La6ZrO12 (R-3, no. 148) by r²SCAN => mean Bader basin volume (La) 18.7 Å³, mean Bader basin volume (Zr) 10.7 Å³, mean Bader basin volume (O) 15.6 Å³
MoHS (P21/m, no. 11) by r2SCAN+rVV10 => mean Bader basin volume (Mo) 13.3 Å³, mean Bader basin volume (H) 6.6 Å³, mean Bader basin volume (S) 23.3 Å³
CsMnSb (P4/nmm, no. 129) by r2SCAN+rVV10 => mean Bader basin volume (Cs) 39.3 Å³, mean Bader basin volume (Mn) 17.1 Å³, mean Bader basin volume (Sb) 43.1 Å³
RhIrSe6 (P-1, no. 2) by r²SCAN => mean Bader basin volume (Rh) 15.7 Å³, mean Bader basin volume (Ir) 18.0 Å³, mean Bader basin volume (Se) 21.9 Å³
Ag5Al6 (C2/m) by r²SCAN => mean Bader basin volume (Ag) 19.2 Å³, mean Bader basin volume (Al) 14.1 Å³
BaSr2Cr2O8 (C2, no. 5) by r2SCAN+U => mean Bader basin volume (Ba) 22.6 Å³, mean Bader basin volume (Sr) 16.4 Å³, mean Bader basin volume (Cr) 7.4 Å³, mean Bader basin volume (O) 14.5 Å³
Ba6Rh2S (R-3, no. 148) by r²SCAN => mean Bader basin volume (Ba) 44.8 Å³, mean Bader basin volume (Rh) 43.5 Å³, mean Bader basin volume (S) 39.1 Å³
Ca2Pb3SnTe6 (C2/m) by r2SCAN+rVV10 => mean Bader basin volume (Ca) 15.0 Å³, mean Bader basin volume (Pb) 27.4 Å³, mean Bader basin volume (Sn) 25.8 Å³, mean Bader basin volume (Te) 43.4 Å³
Sc6Co2Bi (Immm, no. 71) by r²SCAN => mean Bader basin volume (Sc) 15.3 Å³, mean Bader basin volume (Co) 26.8 Å³, mean Bader basin volume (Bi) 41.1 Å³
Ba2AgPuS5 (Cmc21, no. 36) by r2SCAN+rVV10 => mean Bader basin volume (Ag) 20.0 Å³, mean Bader basin volume (Ba) 25.8 Å³, mean Bader basin volume (Pu) 18.8 Å³, mean Bader basin volume (S) 28.5 Å³
C8H13ClN4O3 (C2) by r2SCAN+rVV10 => mean Bader basin volume (C) 7.4 Å³, mean Bader basin volume (H) 4.4 Å³, mean Bader basin volume (O) 17.3 Å³, mean Bader basin volume (N) 13.3 Å³, mean Bader basin volume (Cl) 32.8 Å³
C18H16 (C2/c, no. 15) by r2SCAN+rVV10 => mean Bader basin volume (C) 10.2 Å³, mean Bader basin volume (H) 6.4 Å³